DFT results

PBE+D3(BJ) gives ordered ReSe1.5Te0.5 in P3m1, trigonal (cell parameters taken from W2Se3Te) a mean distance to the nearest neighbour of 2.550 Å and a mean distance from the Re site to its 6 nearest neighbours of 2.574 Å.

GGA-PBEsol gives Sn4O7Te in Pmm2, orthorhombic (cell parameters taken from Zr4O7Te) a mean distance to the nearest neighbour of 2.110 Å and a mean distance from the Sn site to its first shell of neighbours of 2.163 Å.

r2SCAN meta-GGA gives PtHgSeTe in P4/mmm (on the lattice of PtPbSeTe) a mean distance to the nearest neighbour of 2.884 Å and a mean distance from the Hg site to its 6 nearest neighbours of 2.915 Å.

r2SCAN meta-GGA gives Al5W in P6322, hexagonal (ε = +1.6% along [0001], all other strain components zero) a mean distance to the nearest neighbour of 2.764 Å, a shortest distance from Al to its first shell of neighbours of 2.761 Å and a longest distance from Al to its first shell of neighbours of 2.843 Å.

GGA-PBE gives a 2D slab of MoSeTe (under an in-plane biaxial strain of +1%) a mean distance to the nearest neighbour of 2.618 Å, a height between the outermost atoms of 3.454 Å, a shortest distance from Te to its first shell of neighbours of 2.724 Å and a longest distance from Te to its first shell of neighbours of 2.724 Å.

GGA-PBE predicts that a sheet of TiSSe (-1.2% biaxial strain in its plane) has a mean distance to the nearest neighbour of 2.460 Å, a height between the outermost atoms of 2.999 Å, a shortest distance from S to its first shell of neighbours of 2.403 Å and a longest distance from S to its first shell of neighbours of 2.403 Å.

GGA-PBEsol predicts that ordered CoGe0.25Si0.75 in R3, rhombohedral (+0.75% shear deformation between [0001] and [11-20]) has a mean distance to the nearest neighbour of 2.311 Å, a shortest distance from Co to its first shell of neighbours of 2.296 Å and a longest distance from Co to its first shell of neighbours of 2.769 Å.

r2SCAN meta-GGA predicts that a 2D slab of Ga5InTe6 (under an in-plane biaxial strain of -1.2%) has a mean distance to the nearest neighbour of 2.576 Å, a height between the outermost atoms of 5.615 Å, a shortest distance from In to its first shell of neighbours of 2.594 Å and a longest distance from In to its first shell of neighbours of 2.822 Å.

GGA-PBE predicts that Ca4PBiO in I4mm, tetragonal (cell parameters taken from Ca4AsBiO) has a mean distance to the nearest neighbour of 2.612 Å and a mean distance from the P site to its 9 nearest neighbours of 3.165 Å.

GGA-PBEsol gives a sheet of Bi2SeTe2 a mean distance to the nearest neighbour of 3.001 Å, a height between the outermost atoms of 7.368 Å, a lattice constant a of 4.267 Å and a mean distance from the Bi site to its 6 nearest neighbours of 3.083 Å.

GGA-PBE gives RuTiW2O8 in P2/m, monoclinic (+3% biaxial (001) strain at constant perpendicular cell length) a mean distance to the nearest neighbour of 1.976 Å, a shortest distance from Ru to its first shell of neighbours of 2.095 Å and a longest distance from Ru to its first shell of neighbours of 2.106 Å.

GGA-PBEsol predicts that ZnSr2N2 in I4/mmm, tetragonal (+2% biaxial (001) strain at constant perpendicular cell length) has a mean distance to the nearest neighbour of 2.096 Å, a shortest distance from Zn to its first shell of neighbours of 1.825 Å and a longest distance from Zn to its first shell of neighbours of 1.825 Å.